DFT results

r²SCAN+rVV10 run on borophosphosilicate glass (BPSG) with 3 B and 2 P atoms per 14 Si atoms (Si28B6P4O75 cell), one Cl2 molecule, most stable site in a single supercell, center 2.91 Å from the nearest unperturbed host atom, shortest guest–host distance d(Cl–O) = 2.66 Å, static (remark: the glass is a bond-switching model) finished: sum of the net Bader charges of the molecule's atoms = -0.02 e, bond distance within the molecule = 1.990 Å, greatest distance moved by any atom of the glass = 0.15 Å, glass strain energy = 0.06 eV
ωB97X-D3(BJ) run on gaseous TeMe(vinyl), name: methyl(vinyl)tellurium finished: minimum center–ligand bond length r(Te–C) = 2.082 Å, maximum centre-to-ligand Te–C distance = 2.120 Å, θ_C-Te-C = 96 °
ωB97X-D3(BJ) run on gaseous W(PH3), name: (phosphine)tungsten (remark: a ground state's spin is unsure; the neutral has a lower form) finished: zero-point energy correction = 0.730 eV, lowest harmonic frequency = 292 cm^-1, highest harmonic frequency ω_max = 2468 cm^-1
r²SCAN run on Ta [Im-3m], Mo migration by the vacancy mechanism, path: the lowest for long-range travel, on Ta's site, paired with a vacancy of Ta (remark: the same calculation in PBEsol missed its lab check) finished: ΔP_min, lowest principal value of the transition-state elastic dipole tensor less the orientational average of the ground-state one (P > 0 for expansion) = 0.5 eV, intermediate principal component of the activation elastic dipole, saddle point minus orientation-averaged ground state (positive if it expands the crystal) = 1.4 eV, largest principal value of the saddle-point elastic dipole tensor relative to the orientationally averaged ground-state dipole tensor (positive for lattice expansion) = 1.4 eV
RPBE//rev-vdW-DF2 run on CH2OH adsorbed on Al/Rh-terminated RhAl(110) (remark: the same calculation in rev-vdW-DF2 missed its lab check) finished: formation energy relative to CH4(g), H2O(g) and H2(g) = 1.75 eV
LDA run on polar o-Hf0.5Zr0.5O2 with 6.25% of the cations replaced by Lu and 1.56% of the O sites left vacant as compensation, (001) layer strained biaxially by +2%, random alloy modelled by a single Hf15Zr15Lu2O63 SQS, no domain walls, long axis as 1 and polarization direction as 3, fluorite taken as the nonpolar reference (remark: not checked against measurements) finished: C44 = 82 GPa, C55 = 76 GPa, C66 = 106 GPa
rev-vdW-DF2 run on surface reaction SiH2I(ads) → SiH2(ads) + I(ads) on C49-TiSi2(021) with Si termination (lattice parameters a < c < b) finished: length of the breaking Si-I bond in the transition state = 3.10 Å, TS imaginary mode frequency with a frozen slab (absolute value) = 123 cm^-1, net atomic Bader charges summed over the adsorbate in the transition state = -0.71 e, ZPE correction to E_a,fwd = -0.05 eV
RPBE//r²SCAN+rVV10 run on initially unpassivated platinum (111) surface with hydrogen adsorbed to an areal density of 1.2 atoms/nm², 0.80 nm^2 surface supercell (remark: r2SCAN+rVV10 missed its lab check on level shifts; r2SCAN+rVV10's magnetism here may be an artefact) finished: electron work function = 5.45 eV, work function shift with respect to the unmodified surface = -0.05 eV